{"compound": "tetragonal Fe₆CoNi₃", "space_group": "P4mm", "method": "HSE06", "remark": "doubtful: it includes the strain energy of another functional's geometry", "E_f [eV per atom]": -0.11}
{"compound": "cubic YZrMo₄", "space_group": "F4̄3m", "system": "point defect Hf(Zr), sublattice concentration 1/4", "method": "r²SCAN+SOC", "density of states within about 0.4 eV of the Fermi energy [states/eV per atom]": 0.860}
{"compound": "monoclinic ZrHf₂Se₅S", "space_group": "Cm", "method": "r²SCAN+D3(BJ)", "density [g cm⁻³]": 6.506, "average nearest-neighbor distance [Å]": 2.607, "lattice parameter a [Å]": 6.474, "cell length b [Å]": 11.21, "unit cell dimension c [Å]": 6.157, "lattice angle β of the conventional cell [°]": 90.11}
{"compound": "In4GaAs2Sb3", "space_group": "Imm2", "method": "LDA", "remark": "doubtful: it includes the strain energy of another functional's geometry", "E_f [eV per atom]": -0.12}
{"compound": "wolframite indium niobate(010) surface", "system": "5.8 Å thick layer", "method": "SCAN+rVV10", "remark": "doubtful: it includes the strain energy of another functional's geometry", "E_surf [J/m^2]": 1.02}
{"compound": "cubic MgPtAs(110) surface", "space_group": "F4̄3m", "system": "12.8 Å thick layer", "method": "r2SCAN", "electron work function [eV]": 4.24}
{"compound": "Y2ZrZn3", "space_group": "P-3m1", "system": "(10-10) surface, 8.4 Å film", "method": "HSE06", "remark": "doubtful: it includes the strain energy of another functional's geometry", "E_surf [J/m^2]": 1.34}
{"compound": "orthorhombic K₂BaCuN₆O₁₂", "space_group": "Fmmm", "method": "r²SCAN+D3(BJ)", "calculated largest spacing between adjacent energy levels near the Fermi level [eV]": 0.667, "calculated occupied-unoccupied gap [eV]": 0.667}
{"compound": "orthorhombic K₂ZnPo₂", "space_group": "Ibam", "method": "HSE06", "calculated largest spacing between adjacent energy levels near the Fermi level [eV]": 1.970, "calculated occupied-unoccupied gap [eV]": 1.970}
{"compound": "BaMnN₃", "system": "(100) film, slab thickness of about 8 Å, indexed in the ordered cell, Mn atoms nearest the surface replaced with Re", "method": "HISS", "calculated energy gap [eV]": 0.00}
{"compound": "monoclinic ScBiO₄(001) surface", "space_group": "P2/c", "system": "8.0 Å thick layer", "method": "PBEsol", "ionization energy [eV]": 6.91}
{"compound": "CsAlTe2", "space_group": "C2/c", "method": "HSE06", "lattice parameter a [Å]": 8.451, "cell length b [Å]": 13.46, "unit cell dimension c [Å]": 6.574}